DFT results

tetragonal lanthanum palladium antimonide (LaPd2Sb2) in #129
functional: r²SCAN
enthalpy of formation: -0.97 eV atom⁻¹

monoclinic MoVPtWSe8 in #3
functional: rev-vdW-DF2
enthalpy of formation: -0.45 eV atom⁻¹

Y4MnRe5Ni2Si8 in I-42m
functional: r²SCAN
enthalpy of formation: -0.64 eV atom⁻¹

PtNi2CuAl2 in P4mm
functional: r2SCAN-L
remark: doubtful: it includes the strain energy of another functional's geometry
enthalpy of formation: -0.44 eV atom⁻¹

tetragonal BeZnGe2As4 in #82
functional: r2SCAN+D3(BJ)-ATM
enthalpy of formation: -0.22 eV atom⁻¹

orthorhombic lithium superoxide in #61
functional: vdW-DF-cx
remark: doubtful: it includes the strain energy of another functional's geometry
enthalpy of formation: -1.03 eV atom⁻¹

tetragonal intermetallic ZrAg4 in #87
functional: MACE-MPA-0 (machine-learned potential)
enthalpy of formation: -0.02 eV atom⁻¹

orthorhombic intermetallic Ba3Sr5Mg in #44
functional: AM05
remark: doubtful: it includes the strain energy of another functional's geometry
enthalpy of formation: 0.03 eV atom⁻¹

monoclinic NbSn2Te3SSe2 in #8
functional: HSE06+D3(BJ)
remark: doubtful: it includes the strain energy of another functional's geometry
enthalpy of formation: -0.39 eV atom⁻¹

tetragonal intermetallic Ca2MgRh2 in #127
functional: SevenNet-0 (machine-learned potential)
enthalpy of formation: -0.33 eV atom⁻¹

rhombohedral intermetallic BaRhZn2 in #160
functional: PET-OMat-S (machine-learned potential)
enthalpy of formation: -0.33 eV atom⁻¹

monoclinic ordered MoSe0.5Te1.5 in #12
functional: LDA
remark: doubtful: it includes the strain energy of another functional's geometry
enthalpy of formation: -0.39 eV atom⁻¹

orthorhombic yttrium silver zirconium sulfide (YAgZrS4) in #74
functional: PBEsol
enthalpy of formation: -1.49 eV atom⁻¹

monoclinic intermetallic Fe2Ni3 in #12
functional: MACE-MPA-0 (machine-learned potential)
enthalpy of formation: -0.04 eV atom⁻¹

rhombohedral yttrium molybdenum oxide (Y3MoO6) in #148
functional: PBEsol
enthalpy of formation: -3.08 eV atom⁻¹

orthorhombic intermetallic Sc2CoRh3Sn2 in #69
functional: PBEsol
enthalpy of formation: -0.71 eV atom⁻¹

Y3Ir2RhZn3 in P-62m
functional: PET-OMAD-S (machine-learned potential)
enthalpy of formation: -0.69 eV atom⁻¹

orthorhombic hafnium zirconium chromium nitride (Hf2ZrCrN4) in #47
functional: r2SCAN+rVV10
enthalpy of formation: -1.69 eV atom⁻¹

tetragonal Y4HfCN4 in #87
functional: GAM
enthalpy of formation: -0.84 eV atom⁻¹

LiNbIrAl in F-43m
functional: rev-vdW-DF2
remark: doubtful: it includes the strain energy of another functional's geometry
enthalpy of formation: -0.67 eV atom⁻¹

HfSn4S9Se in Cm
functional: rVV10
enthalpy of formation: -0.68 eV atom⁻¹

cubic Ba8As4SeS in #216
functional: HSE06
enthalpy of formation: -1.49 eV atom⁻¹

tetragonal ordered AuBr0.5I0.5 in #101
functional: HSE06+D3(BJ)
remark: doubtful: it includes the strain energy of another functional's geometry
enthalpy of formation: -0.20 eV atom⁻¹

tetragonal intermetallic TaTi3Mo2Pt2 in #107
functional: PBEsol
enthalpy of formation: -0.57 eV atom⁻¹

trigonal intermetallic Co7PdNi2 in #156
functional: LDA
remark: doubtful: it includes the strain energy of another functional's geometry
enthalpy of formation: 0.09 eV atom⁻¹

rhombohedral cesium rubidium technetium fluoride (CsRbTc2F12) in #166
functional: vdW-DF-C09
enthalpy of formation: -2.52 eV atom⁻¹

LaPdGe2Si in I4mm
functional: rev-vdW-DF2
remark: doubtful: it includes the strain energy of another functional's geometry
enthalpy of formation: -0.73 eV atom⁻¹

HfZrN2 in P-6m2
functional: PBEsol
enthalpy of formation: -1.87 eV atom⁻¹

Mg3LaY2Ag3 in Amm2
functional: HSE06
remark: doubtful: it includes the strain energy of another functional's geometry
enthalpy of formation: -0.29 eV atom⁻¹

monoclinic Cd4MgZn3S2Te6 in #8
functional: r²SCAN
enthalpy of formation: -0.65 eV atom⁻¹

In5P3S3 in Pmm2
functional: SCAN
remark: doubtful: it includes the strain energy of another functional's geometry
enthalpy of formation: -0.51 eV atom⁻¹

AgZn4 in I4/mmm
functional: PET-OMat-S (machine-learned potential)
enthalpy of formation: -0.01 eV atom⁻¹